Hg5Se2Te3 (R3m) by DFT (PBEsol) → ΔE_f -0.2 eV per atom
La2Rh2AlSi (P4mm) by DFT (PBEsol) → ΔE_f -0.9 eV per atom